Computed values

Compound, Symmetry, System, Theory, Result
Hf2TiSe6 (hafnium titanium selenide), "P-3m1, no. 164", on the lattice of Hf2ZrSe6, PBE+D3(BJ), mean nearest-neighbour distance 2.649 Å; average Ti-site bond length (6 nearest neighbors) 2.599 Å
ZnGeTi2O6, R3, "-3% biaxial strain in the (0001) plane, other dimensions held", r2SCAN, mean nearest-neighbour distance 1.896 Å; shortest O–neighbor distance in the first coordination shell 1.852 Å; maximum distance from O to its first-shell neighbors 2.028 Å
TaNb2C3 (tantalum niobium carbide), "I4/mmm, no. 139", on the lattice of TaNb2N3, PBEsol, mean nearest-neighbour distance 2.178 Å; average C-site bond length (6 nearest neighbors) 2.190 Å
germanium disulfide, "P6222, no. 180", on the lattice of SiS2, PBEsol, mean nearest-neighbour distance 2.195 Å; average Ge-site bond length (4 nearest neighbors) 2.195 Å